First-principles data

DD-r²SCAN predicts that the Sb_Si-Zn_Si associate in Si (total spin moment of 1 μB in the 0 charge state and 0 μB in the -1 charge state) (remark: such values missed their lab check) has a spectral width of the emission at T = 0 K (e⁻ capture, initial q = 0) of 0.14 eV.
DD-r²SCAN predicts that the Ti_Hf-Vac_O associate in monoclinic HfO2 (P21/c, No. 14) (on O bonded to 3 Hf at 2.08 Å on average, magnetization 2 μB per cell at charge 0 and 1 μB per cell at charge -1, not the lowest-energy form at charge -1) (remark: the host also self-traps holes; such values missed their lab check) has a free-to-bound emission linewidth at 0 K (hole capture in charge state -1) of 0.49 eV.